Q: What does PBEsol give for ScTi2Zn6 (space group P6/mmm)?
A: The lowest optical phonon frequency at Γ (imaginary shown as negative) is 96.33 1/cm.

Q: What does EAM (force field) give for Ta8Al (space group I4/mmm) (-1% biaxial strain in the (001) plane) (remark: without LO-TO splitting)?
A: The highest Γ-point phonon frequency is 244 1/cm.

Q: What does r²SCAN give for Y2PtCu (space group Fm-3m)?
A: The E_f is -0.81 eV per atom.

Q: What does PET-OMat-S (machine-learned potential) give for WFeIrRh (space group I-4m2)?
A: The E_f is -0.20 eV per atom.